DFT results

In the lab, CdS (P63mc) shows a band gap of 2.4 eV (bulk). We ran rev-vdW-DF2 on CdS (P3<sub>2</sub>21) (remark: doubtful) and found that its calculated band gap is 0.9 eV.
We ran hybrid DFT (HSE06) on Mo<sub>2</sub>WRh<sub>5</sub> (Amm2) and found that its calculated band gap is 0.0 eV.
We ran PBEsol+DMFT on Ti2W3C5 (Amm2) and found that its calculated band gap is 0.0 eV.
We ran hybrid DFT (HSE06) on LaAuSn (P6<sub>3</sub>mc) and found that its calculated band gap is 0.0 eV.
We ran GW (G₀W₀@r2SCAN) on BaSr<sub>3</sub>Ag<sub>4</sub>Sb<sub>4</sub> (C2/m) and found that its calculated band gap is 0.4 eV.
We ran hybrid DFT (HSE06) on Y<sub>4</sub>PdZn<sub>2</sub>Al (R-3m) and found that its calculated band gap is 0.0 eV.
We ran DFT (PBEsol) on PdGa<sub>2</sub>S<sub>4</sub> (C2/m) and found that its calculated band gap is 0.0 eV.
We ran r2SCANh on SnSi3 (Cm) (+3% biaxial strain in the (001) plane, other dimensions held) and found that its calculated band gap is 1.0 eV.
We ran HISS on Sn4CdTe5 (I4) (on the lattice of Sn4GeTe5) and found that its calculated band gap is 0.0 eV.
When SnCd<sub>4</sub>S<sub>2</sub>Te<sub>3</sub> (R3m) is calculated with hybrid DFT (HSE06), the calculated band gap is 1.0 eV.
We ran HSE06+D3 on NS (P2<sub>1</sub>/c) (at a pressure of 1.5 GPa) (remark: doubtful: a label or description may not fit the structure that was computed) and found that its calculated band gap is 3.1 eV.
When TiNiCuIn (F-43m) is calculated with hybrid DFT (HSE06), the calculated band gap is 0.0 eV.
When Na<sub>3</sub>VO<sub>4</sub> (P-43m) is calculated with DSH, the calculated band gap is 8.0 eV.
When CaCuGe (P4/nmm) is calculated with SCAN, the calculated band gap is 0.0 eV.
We ran hybrid DFT (HSE06) on Cu<sub>2</sub>MnGeSe<sub>3</sub>Te (Cm) and found that its calculated band gap is 0.9 eV.
When CaMg<sub>3</sub>O<sub>4</sub> (Cmmm) is calculated with hybrid DFT (HSE06), the calculated band gap is 5.8 eV.
When Sr<sub>2</sub>AlNbO<sub>6</sub> (Fm-3m) ((001) plane strained biaxially by -1%) is calculated with TASK, the calculated band gap is 3.9 eV.
When L10 MnPd (uniaxially strained by +3% along [001]) is calculated with DFT (r2SCAN), the calculated band gap is 0.0 eV.
When SrMgAg5 (I-4m2) (+1.5% uniaxial strain along [001]) is calculated with DFT (PBEsol), the calculated band gap is 0.0 eV.
We ran DD-RSH-CAM on RbBrF<sub>2</sub> (P6<sub>3</sub>/mmc) (+1.5% shear, axes [0001] and [1-100]) and found that its calculated band gap is 8.0 eV.
When YNi<sub>2</sub>SiAs (Fmm2) is calculated with DFT (r2SCAN), the calculated band gap is 0.0 eV.
We ran hybrid DFT (HSE06) on NiPtCu8 (P4/m) (+1.6% biaxial strain in the (001) plane, other dimensions held) and found that its calculated band gap is 0.0 eV.
When Ca2SnTe3 (Immm) (+1% uniaxial strain along [010]) is calculated with hybrid DFT (HSE06), the calculated band gap is 1.5 eV.
When TaTiSb (P4/nmm) is calculated with HSE12s, the calculated band gap is 0.0 eV.